DFT results

Task: estimate the GGA-PBE result for Li14Al2Si3 (R-3m).
Answer: calculated energy gap 0.00 eV